## TiMo3S4Se4 (#156)
GFN1-xTB (tight binding) results
remark: doubtful: it relaxed to a cell whose proportions differ from the given one's by over 8%
density of states within about 0.4 eV of the Fermi level: 0.229 states/eV per atom